CsAg2MnCl6 (P-1) by r2SCAN+U+rVV10 => Cs 5p orbital occupancy per atom 6.0, band center ε_5p − EF of occupied Cs states -7.31 eV, Ag 4d orbital occupancy per atom 9.7, band center ε_4d − EF of occupied Ag states -2.67 eV, Mn 3d orbital occupancy per atom 5.2, band center ε_3d − EF of occupied Mn states -3.00 eV
CsRbHBr3 (Cmcm) by r2SCAN+rVV10 => Cs 5p orbital occupancy per atom 6.0, band center ε_5p − E_VBM of occupied Cs states -6.73 eV, Rb 4p orbital occupancy per atom 6.0, band center ε_4p − E_VBM of occupied Rb states -9.16 eV, H 1s orbital occupancy per atom 0.6, band center ε_1s − E_VBM of occupied H states -5.05 eV
CuGaI2Br2 (C2) by r2SCAN+rVV10 => unsigned quadrupole coupling constant (QCC) of Ga 3.90 MHz, frequency of the uppermost Ga NQR line 1.95 MHz, Vzz(I) 54.4 ×10²¹ V/m², EFG asymmetry (I) 0.62, unsigned quadrupole coupling constant (QCC) of I 906 MHz, frequency of the uppermost I NQR line 255 MHz
Sc3NiSi2 (Pnma) by r²SCAN => ε″ (interband, 3 eV) 10, ε″ (interband, 5 eV) 9.4
GaPO4 (R-3) by r²SCAN => formation energy from the elements -2.27 eV/atom [experiment: GaPO4 (trigonal, P3121): formation enthalpy -1413 kJ/mol]
CoTi3V2(PO4)6 (P1) by r2SCAN+U => first-neighbor distance r(P–O) 1.48 angstrom, first-neighbor distance r(Ti–O) 1.86 angstrom, first-neighbor distance r(Co–O) 1.99 angstrom, first-neighbor distance r(V–O) 2.15 angstrom
KTlSeO4 (Cmcm) by HSE06 => computed band gap Eg 5.03 eV
Y5As4Te (Immm) by r2SCAN+rVV10 => ε1 at 633 nm 10, imaginary part of the dielectric constant at a wavelength of 633 nm 6.4
GdRu2P2 (I4/mmm) by r²SCAN => ε″ (interband, 0.5 eV) 41, ε″ (interband, 0.75 eV) 29, ε″ (interband, 1 eV) 28, ε″ (interband, 1.25 eV) 18, ε″ (interband, 1.5 eV) 16, ε″ (interband, 2 eV) 16
EuSiN2 (I-42d) by r²SCAN => ab-plane effective electron mass 1.2 m_0, electron effective mass along c 1.0 m_0
C17H9ClO3 (P-1) by r2SCAN+rVV10 => C 2p orbital occupancy per atom 2.7, band center ε_2p − E_VBM of occupied C states -4.83 eV, H 1s orbital occupancy per atom 0.7, band center ε_1s − E_VBM of occupied H states -5.56 eV, O 2p orbital occupancy per atom 4.5, band center ε_2p − E_VBM of occupied O states -3.74 eV
potassium monophosphide (P212121) by r2SCAN+rVV10 => DOS effective mass md* of the conduction band 0.93 m_0, Nc at 300 K 2.2e+19 cm^-3, energy offset of the second conduction band from the first 0.30 eV, effective mass of holes 1.2 m_0, density-of-states mass md* for holes 1.9 m_0, NV (300 K) 6.5e+19 cm^-3
Mg3GaAl (Immm) by r²SCAN => mean atomic volume 20.2 A^3/atom
Hf2Zn3Al (Fmmm) by r²SCAN => mean atomic volume 16.7 A^3/atom
Ti3Zn4Ga2 (C2/m) by r²SCAN => ε″ (interband, 0.5 eV) 31, ε″ (interband, 0.75 eV) 32, ε″ (interband, 1 eV) 35, ε″ (interband, 1.25 eV) 29, ε″ (interband, 1.5 eV) 22, ε″ (interband, 2 eV) 15
Heusler TbAg2In by r²SCAN => Tb 5d orbital occupancy per atom 2.4, band center ε_5d − EF of occupied Tb states -2.33 eV, Ag 4d orbital occupancy per atom 9.7, band center ε_4d − EF of occupied Ag states -5.20 eV, In 5s orbital occupancy per atom 1.2, band center ε_5s − EF of occupied In states -5.96 eV
URuH5 (Immm) by r²SCAN => Vzz(Ru) 17.5 ×10²¹ V/m², EFG asymmetry (Ru) 0.16, unsigned quadrupole coupling constant (QCC) of Ru 195 MHz, frequency of the uppermost Ru NQR line 58.2 MHz
KLiN2H4S2O6 (P21) by r²SCAN => energy above the convex hull 74 meV/atom, crystal binding energy relative to isolated atoms 4.01 eV/atom, D_calc 2.12 g/cm3
Mn3Se2S4 (P3m1) by r2SCAN+rVV10 => d ln M/d ln V -0.09, bulk modulus under hydrostatic loading 23.0 GPa
Sc3ZrZn2 (P4/mmm) by r²SCAN => interband ε2 averaged over 800–2500 nm 27
Tl3NpSe4 (C2/c), 237Np Mössbauer spectrum by r2SCAN+rVV10 => mean IS (vs. NpAl2) 1 mm/s
Sr2PdRhO6 (C2/m) by r²SCAN => effective mass of electrons 9.30 m_0
MgAu2Zn2 (I4/mmm) by r²SCAN => R at λ = 450 nm 71 %, R at λ = 550 nm 78 %, R at λ = 633 nm 80 %, R at λ = 650 nm 80 %
Y3Pt2Si3 (Cmcm) by r²SCAN (remark: metallic, and in good metals electrons carry most of the heat) => K/G 1.65, longitudinal speed of sound 5.11 km/s, shear sound velocity 2.96 km/s, mean acoustic wave velocity 3.28 km/s, T_Debye 363 K, minimum lattice thermal conductivity κ_min 0.84 W/m-K
MgFeIr2 (Fm-3m) by r²SCAN => bulk modulus B0 211 GPa
Y2MnFe (R3m) by r2SCAN+rVV10 => ħω_p (intraband, unscreened) 2.35 eV, smallest principal value of unscreened ħω_p 1.53 eV, energy of the lowest plasmon mode 12.65 eV, solar-weighted absorptance of an optically thick sample 47 %, luminous transmittance of a 10 nm thick film 29 %, spectral width of the hyperbolic regime 0.00 eV
potassium metazirconate (Pnma) by r²SCAN => average volume of potassium atoms by Bader partitioning 20.0 Å³, average volume of zirconium atoms by Bader partitioning 11.8 Å³, average volume of oxygen atoms by Bader partitioning 18.4 Å³
La2Co3Sn (R-3m) by r²SCAN => mean Bader effective charge QB of La 1.16 e, mean Bader effective charge QB of Co -0.50 e, mean Bader effective charge QB of Sn -0.83 e
Cs3NaTh2S6 (C2/m) by r2SCAN+rVV10 => DOS effective mass md* of the conduction band 1.5 m_0, Nc at 300 K 4.4e+19 cm^-3, energy offset of the second conduction band from the first 0.27 eV, effective mass of holes 2.8 m_0, density-of-states mass md* for holes 7.6 m_0, NV (300 K) 5.3e+20 cm^-3
K2ReO4 (C2/m) by r²SCAN => mean Bader effective charge QB of K 0.87 e, mean Bader effective charge QB of Re 2.57 e, mean Bader effective charge QB of O -1.08 e
Ba7AgGa5Se15 (P31c) by r2SCAN+rVV10 shifted to the HSE06 gap => direct absorption onset at α = 1 μm⁻¹ 3.09 eV, computed onset energy in excess of the band gap Eg 0.05 eV, direct absorption onset at α = 10 μm⁻¹ 3.54 eV, direct absorption coefficient at 589 nm 0.00 per μm, limiting efficiency of a 0.5-micrometre-thick solar cell based on the direct absorption spectrum 3.6 %
Ca3Ga4Ge2 (P-62m) by r²SCAN => mean Bader effective charge QB of Ca 1.35 e, mean Bader effective charge QB of Ga -0.34 e, mean Bader effective charge QB of Ge -1.34 e